First-principles data

compound, symmetry, case, theory, share of electron resistivity from LA and TA phonon scattering (nearest 5%) [%], HSE06 electron DOS effective mass [mₑ]
corundum-type In2O3, R-3c, carriers: electrons, "PBEsol, with HSE06's band energies", 0.00, 0.21